First-principles data

SnLuLi (F-43m)
functional: r²SCAN
cell volume per atom: 27 A^3/atom